{"formula": "C2H2 on an amorphous Al2O3 film surface with [OH] = 7.2 nm⁻²", "case": "not dissociated, surface concentration 0.90E14 cm-2", "xc": "r2SCAN+rVV10", "remark": "one small patch, and a learned potential made the glass; the surface is metastable, as it has a lower form; at best metastable, as a reacted form is lower in r2SCAN+rVV10", "minimum nonbonded C(ads)···Al(surf) distance [Å]": 2.78, "largest change in C-H bond length on adsorption [Å]": 0.009, "largest change in C-C bond length on adsorption [Å]": 0.004}